Calculated properties

DFT (PBEsol) gives neutral antisite Ru on the Ti sublattice (Ru$_\text{Ti}$) in hexagonal Sn$_3$Ru$_2$Ti$_3$ (space group P$\bar{6}$2m, #189) (simulation box of 24 atoms) a density of states N(E) averaged over approximately E$_F$ ± 0.4 eV of 0.651 states/eV per atom.
SG4 predicts that a neutral Si vacancy (site 1 of 3) in Nb2WSi3C6 (space group P3m1) (48-atom cell) has a density of states N(E) averaged over approximately E$_F$ ± 0.4 eV of 0.318 states/eV per atom.
PET-OMAD-S (machine-learned potential) gives Cu3Ti-type SnCu$_3$ (001) (film 4.8 angstroms in thickness) a γ$_{surf}$ of 0.82 J m-2.
DFT (r2SCAN) predicts that tetragonal PdTi$_4$ (space group I4/mmm, #139) has a density of states N(E) averaged over approximately E$_F$ ± 0.2 eV of 1.278 states/eV per atom.
hybrid DFT (HSE06) predicts that monoclinic Pd$_3$NiZrHf$_2$As$_4$ (space group Cm, #8) has an alloy formation enthalpy from the I$\bar{4}$2m parent compounds Hf$_2$ZrNi$_4$As$_4$ and Hf$_2$ZrPd$_4$As$_4$ of 2.877 meV per atom.
DFT (PBEsol) gives W substituting for Ta in Li2TaBiO6 (space group R3) (1 in 4) a substitutional energy of 1.78 eV.
vdW-DF-C09 predicts that rhombohedral BiSr$_3$O$_6$ (space group R$\bar{3}$, #148) has a density of states N(E) averaged over approximately E$_F$ ± 0.4 eV of 1.080 states/eV per atom.
rVV10 gives N incorporated on the O sublattice (N$_\text{O}$) (next to 1 Cd and 3 Sn) in monoclinic ZnSn$_2$CdO$_4$ (space group Pm, #6) (site fraction 1/16) a theoretical maximum gap around the Fermi energy of 0.291 eV and a theoretical occupied-unoccupied gap of 0.000 eV.
hybrid DFT (HSE06) gives rhombohedral In$_2$AgSr (11$\bar{2}$0) (space group R$\bar{3}$m, #166) (film 9.3 angstroms in thickness) a theoretical VBM–CBM gap of 0.00 eV.
r²SCAN+rVV10 predicts that the (0001) surface of Co3PtNi3 (space group P63/m) (10.2 Å film) has an electron work function of 5.06 eV.
r²SCAN+D3(BJ)-ATM gives a neutral O interstitial defect (O$_\text{i}$) in hexagonal AlTa$_3$B$_8$ (space group P6/mmm, #191) (supercell size: 48 atoms, reference: pure elements) (remark: doubtful) a defect formation enthalpy ΔH$_f$ of -0.50 eV.
hybrid DFT (HSE06) predicts that H8N2ClF (space group F-43m) has a volume per atom of 8.0 A^3/atom.
AM05 predicts that hexagonal Pd$_2$YSi (10$\bar{1}$0) (space group P6$_3$/mmc, #194) (film 11.0 angstroms in thickness) (remark: doubtful) has a density of states N(E) averaged over approximately E$_F$ ± 0.2 eV of 0.550 states/eV per atom.
MS-PBEl predicts that tetragonal Cd$_2$Ta$_3$ (space group I4/mmm, #139) has a density of states N(E) averaged over approximately E$_F$ ± 0.4 eV of 0.544 states/eV per atom.
vdW-DF3-opt2 gives orthorhombic Na$_2$KP (010) (space group Pmmn, #59) (film 12.8 angstroms in thickness) an E$_{vac}$ − E$_{VBM}$ of 2.89 eV.
HISS predicts that tetragonal AgNiLaSi$_2$ (100) (space group P4/nmm, #129) (film 6.3 angstroms in thickness) (remark: doubtful) has a density of states N(E) averaged over approximately E$_F$ ± 0.2 eV of 0.448 states/eV per atom.